DFT results

Within r2SCAN+rVV10, BaBiO2Cl [Cmcm, No. 63] is found to have a density of 6.39 g/cm³, an energy above competing phases of -62 meV/atom and a cohesive energy of 4.66 eV/atom.
Rb2HgSe2 [Pbam] was studied in r2SCAN+rVV10, where its density equals 4.95 g/cm³, its energy above competing phases equals -36 meV/atom and its cohesive energy equals 2.56 eV/atom.
Li3BaMnN3 [R-3, No. 148] was studied in r2SCAN meta-GGA, where its density equals 4.19 g/cm³, its energy above competing phases equals 25 meV/atom and its cohesive energy equals 3.74 eV/atom.
SrCa6O(PO4)4 [R-3m, No. 166] was studied in r2SCAN meta-GGA, where its density equals 3.36 g/cm³, its energy above competing phases equals -4 meV/atom and its cohesive energy equals 5.86 eV/atom.
Within r2SCAN+rVV10, ordered HgGe0.5Si0.5As2 [I-4, No. 82] is found to have a density of 6.81 g/cm³, an energy above competing phases of 43 meV/atom and a cohesive energy of 2.84 eV/atom.
ordered Cd0.25Zn0.75Se [P-43m, No. 215] was studied in r2SCAN meta-GGA, where its density equals 5.36 g/cm³, its energy above competing phases equals 14 meV/atom and its cohesive energy equals 2.76 eV/atom.
Within r2SCAN meta-GGA, MnNi15Al4 [P4/mmm] is found to have a density of 7.87 g/cm³, an energy above competing phases of 5 meV/atom, a cohesive energy of 4.74 eV/atom and a states at Fermi level of 0.52 per eV per atom.
La2Mn6Rh7RuO24 [R-3, No. 148] was studied in HSE06 hybrid DFT, where its density equals 7.17 g/cm³ and its energy above competing phases equals 5 meV/atom.
Within r2SCAN+rVV10, Ba3Sn4Bi [I4/mcm, No. 140] is found to have a density of 6.43 g/cm³, an energy above competing phases of 17 meV/atom, a cohesive energy of 3.69 eV/atom and a states at Fermi level of 0.56 per eV per atom.
Within r2SCAN meta-GGA, V2FeSi [Ama2, No. 40] is found to have a density of 6.40 g/cm³, an energy above competing phases of 49 meV/atom and a states at Fermi level of 0.67 per eV per atom.
Within r2SCAN+rVV10, As4Se3 [Pnma, No. 62] is found to have a density of 4.49 g/cm³, an energy above competing phases of 20 meV/atom and a cohesive energy of 2.99 eV/atom.
L21 Fe2CrAl was studied in r2SCAN meta-GGA, where its density equals 6.59 g/cm³, its energy above competing phases equals 176 meV/atom, its cohesive energy equals 4.10 eV/atom and its states at Fermi level equals 0.60 per eV per atom.
NdGaO3 [Pnma, No. 62] was studied in r2SCAN meta-GGA, where its density equals 7.52 g/cm³ and its energy above competing phases equals 0 meV/atom. Experiment gives NdGaO3 (Pnma) a density of 7.57 g/cm³ (orthorhombic, single crystal).
Within r2SCAN meta-GGA, NiRu63 [Fmm2, No. 42] is found to have a density of 12.39 g/cm³, an energy above competing phases of 8 meV/atom, a cohesive energy of 6.26 eV/atom and a states at Fermi level of 0.77 per eV per atom.
Within r2SCAN meta-GGA, NbMo [Pm-3m] (no spin) is found to have a density of 9.40 g/cm³, a cohesive energy of 6.16 eV/atom and a states at Fermi level of 0.557 per eV per atom.
Within r2SCAN meta-GGA, Ti3BiTe [P4/nmm, No. 129] is found to have a density of 6.85 g/cm³, an energy above competing phases of 111 meV/atom, a cohesive energy of 4.10 eV/atom and a states at Fermi level of 0.69 per eV per atom.
Within r2SCAN meta-GGA, Ti2Sn3O10 [P-421m] is found to have a density of 5.93 g/cm³, an energy above competing phases of 23 meV/atom and a cohesive energy of 5.60 eV/atom.
Ag13Ga5 [Pm, No. 6] was studied in r2SCAN meta-GGA, where its density equals 9.59 g/cm³, its energy above competing phases equals 1 meV/atom, its cohesive energy equals 2.87 eV/atom and its states at Fermi level equals 0.23 per eV per atom.
Within r2SCAN meta-GGA, Pb3CuGe5O14 [C2/c, No. 15] is found to have a density of 6.67 g/cm³, an energy above competing phases of 4 meV/atom and a cohesive energy of 4.72 eV/atom.
Within r2SCAN meta-GGA, ordered Li2Zr0.5Ti0.5N2 [P-3m1, No. 164] is found to have a density of 3.92 g/cm³, an energy above competing phases of 39 meV/atom and a cohesive energy of 4.83 eV/atom.
Within r2SCAN meta-GGA, ordered Hf0.5Zr0.5O2 [P21/c, No. 14] is found to have a density of 7.27 g/cm³, an energy above competing phases of 52 meV/atom and a cohesive energy of 7.62 eV/atom.
W3B2 [P4/mbm, No. 127] was studied in r2SCAN meta-GGA, where its density equals 16.60 g/cm³, its energy above competing phases equals 33 meV/atom, its cohesive energy equals 7.53 eV/atom and its states at Fermi level equals 0.40 per eV per atom.
Within r2SCAN meta-GGA, Ca2Al3Sn [R-3m, No. 166] is found to have a density of 3.44 g/cm³, an energy above competing phases of 33 meV/atom, a cohesive energy of 3.43 eV/atom and a states at Fermi level of 0.39 per eV per atom.
Within r2SCAN meta-GGA, Y4TlS2 [Cmcm, No. 63] is found to have a density of 5.89 g/cm³, an energy above competing phases of 2 meV/atom, a cohesive energy of 5.00 eV/atom and a states at Fermi level of 0.61 per eV per atom.